Simulation summary

Q: What does ωB97M-V//ωB97X-D3(BJ) give for gaseous TiF3(NHMe2) (name: (dimethylamine)trifluorotitanium) (remark: not checked against measurements)?
A: The AIE is 6.94 eV.

Task: estimate the HSE06 + Boltzmann transport with a constant mean free path result for NaCl-type YS (r2SCAN lattice parameters and atomic positions) (remark: not checked against measurements).
Answer: orbital MR (B ⊥ I, Bλ = 100 T nm, three-axis average) 0.51 %, orbital MR (B ⊥ I, Bλ = 1000 T nm, three-axis average) 9.3 %, relative resistivity change from orbital motion in a longitudinal magnetic field, averaged over three axes at Bℓ = 100 T nm 0.30 % and relative resistivity change from orbital motion in a longitudinal magnetic field, averaged over three axes at Bℓ = 1000 T nm 2.3 %

Task: estimate the ωB97M-V/SMD//B3LYP-D4 result for HO₂⁻ oxidation of the germanium–hydrogen bond of GeH₂(GeH₃)-H, a cluster representing germanium, in aqueous medium (oxidation by a one-step mechanism, 1 mol dm⁻³ etchant, 3 explicit water molecules added) (remark: this method missed its lab check).
Answer: free energy of the pre-reaction complex with respect to the isolated reactants at 25 °C 18.7 kJ mol⁻¹ and G_rel of the product complex (25 °C, reference: infinitely separated reactants) -333.0 kJ mol⁻¹

Q: What does HSE06 on r²SCAN geometries give for AlN (P6₃mc) (WZ phase, relaxed [0001] tensile test, constant P = −2 GPa, σ and ε referenced to the hydrostatic state) (remark: on a coarse k-mesh that may miss the band edges)?
A: The energy gap E_g at the strain of maximum r2SCAN stress is 3.78 eV.

Task: estimate the r²SCAN+rVV10 result for substitutional Sc on the Mo site in freestanding 2H-MoSe₂ monolayer (remark: such values missed their lab check).
Answer: (0/+) donor level above the valence band -0.20 eV, donor ionization energy (0/+) 1.77 eV, vacuum-referenced (+1/0) charge transition level -5.78 eV, acceptor ionization energy (-/0) 0.75 eV, (-/0) acceptor level below the conduction band 0.82 eV and vacuum-referenced (0/-1) charge transition level -4.83 eV

Task: estimate the rev-vdW-DF2 on r²SCAN+rVV10 geometries result for one Li atom on a free-standing 1H-MoS₂ sheet missing one complete MoS_6 trigonal prism (remark: not checked against measurements; the empty opening is metastable; leaving the opening costs more).
Answer: activation energy for penetration of the sheet from the site where it lands 0.06 eV

Q: What does HISS give for oxygen interstitial defect in a-Ga-Zn-O, Ga/Zn = 1/5 (where at net charge 0 the defect is a peroxide dumbbell, its two O ends bound to Zn at 1.94/2.00 Å and 1.96/1.97 Å respectively) (remark: a learned potential made the glass; not checked against measurements, and a related check on crystals missed; a single hole may be bound too weakly; one site in one model)?
A: The (-/0) acceptor level below the conduction band is 1.13 eV, the (2-/-) double acceptor level below the conduction band is 1.97 eV, the acceptor ionization energy (-/0) is 2.37 eV and the (2-/-) double acceptor level above the valence band is 1.53 eV.

Task: estimate the DFT (PBEsol) result for the band of the antisymmetric W-O stretch of O bonded to three W (the lower in wavenumber of 2 such; 8 modes per cell) on W(110), with half a layer of O in threefold hollows (2×1) (in-plane cell area of 1.1 nm²).
Answer: average bond length for the stretching mode 2.051 angstrom

Q: What does r²SCAN+rVV10 give for the reaction O-H* + Si(NCO)4 → O-Si(NCO)3* + HNCO on a-SiO₂ with an OH site density of 4.1 sites/nm² (A = 1.45 nm² per cell) (remark: one patch of a glass that a learned potential made; the slab has a lower form)?
A: The H–N separation at the saddle point for the bond that forms is 1.34 angstrom, the Si–O separation at the saddle point for the bond that forms is 1.80 angstrom, the H–O separation at the saddle point for the bond that forms is 1.03 angstrom, the shorter of the two scissile oxygen–hydrogen bond distances at the transition state is 1.14 angstrom, the oxygen–hydrogen distance in the transition state for the longer of the two such bonds broken in the reaction is 1.48 angstrom and the d_TS(Si–N) of the bond cleaved in the reaction is 1.82 angstrom.

Q: What does TASK give for C substituting for Si close to the interface of SiO₂ with the polar 4H-SiC surfaces (3.2 Å inside 4H-SiC from interface 1, where its Si face (0001) meets SiO₂, site bonded to 4 C) (remark: one site in one model; the same calculation in HSE06 missed its lab check)?
A: The 0/-1 CTL referenced to the 4H-SiC VBM is 2.87 eV.

Q: What does r²SCAN on r²SCAN+rVV10 geometries give for a Ru atom (in C7H5O2Ru; bonded to 7 C, and to 2 Ru of the surface) of reacted RuCpEt(CO)2 (split into C7H5O2Ru (on Ru) and C2H5 (on Ru)) on Ru(0001), with a quarter layer of O in hcp hollows (2×2) (coverage 0.99 per nm²) (remark: other products may be lower)?
A: The ground-state QTAIM charge of Ru is 0.59 e, the Bader charge of Ru with the core hole (hole charge included) is 0.24 e and the change in adsorbate Bader electron population from the ground state to the core-hole state (overestimates electron transfer) is 1.03.

Q: What does r²SCAN ΔSCF on r²SCAN+rVV10 geometries give for a surface O atom (bonded to 2 Zn, and to Cl of the adsorbate; 0.9 Å below the adsorbate-free surface's top heavy atom) beside reacted Cl2 (split into Cl (on Zn) and Cl (on O and Zn)) on clean amorphous InGaZnO₄ surface (adsorption density 0.86 nm⁻²) (remark: its lab check passed, but had no case like this; one small patch, and a learned potential made the glass; other products may be lower)?
A: The O 1s BE shift from the substrate line (initial-state part only) is 2.09 eV.

Q: What does r²SCAN+rVV10 give for adsorbed Rh cluster of size n = 2 on Ir(111) (lowest-energy structure lying parallel to the surface)?
A: The shortest Rh-Rh internuclear distance in the cluster is 2.53 angstrom, the shortest distance to a surface Ir atom is 2.47 angstrom, the net Bader charge of the cluster is 0.16 e, the cluster net spin magnetic moment from Hirshfeld analysis is 1.8 μB and the E_adh (vs. isolated cluster at its as-adsorbed geometry, positive if bound) is 7.40 eV.

Task: estimate the HSE06 on r²SCAN geometries result for a Zn atom (bonded to 4 O at 1.92 to 2.17 Å) in amorphous oxide with a metal composition of In:Ga:Zn = 1:3:6 (quenched sample no. 3, free of defects) (remark: such values missed their lab check; a learned potential made the glass).
Answer: C_Q(⁶⁷Zn) 30.4 MHz

Task: estimate the DFT-LDA result for wurtzite Al0.67Sc0.33N with Ga on 8.33% of the cation sites ((0001) film at +2% biaxial strain, one quasi-random Al28Sc16Ga4N48 cell) (remark: the same calculation in r2SCAN+rVV10 missed its lab check).
Answer: ε_∞,⊥ 5.52 and electronic dielectric constant along [0001] 5.88

Task: estimate the ωB97X-D3(BJ) result for gaseous CuCl(CO) (name: carbonylchlorocopper).
Answer: Cu-Cl internuclear distance 2.085 angstrom, Cu-C internuclear distance 1.825 angstrom and angle subtended at Cu by C and Cl 180 °